First-principles data

crystal, symmetry, system, theory, remark, top optical phonon [cm⁻¹]
barium hexafluorozirconate, "Cmme, orthorhombic", -, HSE06, without LO-TO splitting, 558
MnIr, "Pmma, orthorhombic", -, PET-OMAD-S (machine-learned potential), not the ground state; without LO-TO splitting, 277
Cu2Ga2STe3, "C2, monoclinic", under biaxial strain of +2% in the (001) plane, r²SCAN, without LO-TO splitting, 284
ReB2-type RuB2, P63/mmc, -, HSEsol, without LO-TO splitting, 750
InBr2I, "P63/mmc, hexagonal", -, PBEsol, without LO-TO splitting, 200
Cd2Ni3Si, "R-3m, rhombohedral", -, HISS, without LO-TO splitting, 371
HgCd3O4, Pmmm, +1.5% uniaxial strain along [010], PET-OMat-S (machine-learned potential), without LO-TO splitting, 374
Co3Ga2B2, "Cmmm, orthorhombic", using the Co3Al2B2 cell parameters, PBEsol, without LO-TO splitting, 906
Ag8Al, "I4/mmm, tetragonal", under biaxial strain of +1.5% in the (110) plane, PBEsol, without LO-TO splitting, 203
Li2TeIBr5, Cm, +2% uniaxial strain along [100], r2SCAN+D3(BJ), without LO-TO splitting, 271
BaOsO3, Pm-3m, at 8 GPa, CHGNet 0.3.0 (machine-learned potential), without LO-TO splitting, 560
Ti6Al2N, Fm-3m, -, PBEsol, without LO-TO splitting, 578
Ge5Si, "P21, monoclinic", -, PBEsol, without LO-TO splitting, 391
CoB, Pnma, +4.5% shear strain between [001] and [010], HSE06, without LO-TO splitting, 746
CsKRb2Mg4P4, "I4mm, tetragonal", "+2% biaxial strain in (100), no Poisson relaxation", PBEsol, without LO-TO splitting, 326
ordered Cd0.6Zn0.4Te, "R3m, rhombohedral", -, Stillinger-Weber (force field), without LO-TO splitting, 266
SrPb3Se4, "Cmmm, orthorhombic", -, BEEF-vdW, without LO-TO splitting, 142
KInS2, "R-3m, rhombohedral", -, SOGGA, without LO-TO splitting, 284
Ti2Se, "P63/mmc, hexagonal", -, SevenNet-l3i5 (machine-learned potential), without LO-TO splitting, 327
CaLaIrCu, "Amm2, orthorhombic", -, PET-MAD-S 1.6 (machine-learned potential), without LO-TO splitting, 183
Mn3Ni, "Pm-3m, cubic", -, PET-OMAD-S (machine-learned potential), without LO-TO splitting, 266
hP12-tungsten diboride, -, -, HSE06, without LO-TO splitting, 925
LiAl2NbO6, "R3, rhombohedral", -, r²SCAN, without LO-TO splitting, 750
InAl4Sb4As, Cm, -, PET-MAD-S 1.6+D3(BJ) (machine-learned potential), without LO-TO splitting, 342